Computed values

Ca3Cd4In2 (space group C2/m) was studied in PET-OMAD-S (machine-learned potential) (remark: without LO-TO splitting), where its highest phonon wavenumber at q = 0 (without LO–TO splitting) equals 184 1/cm.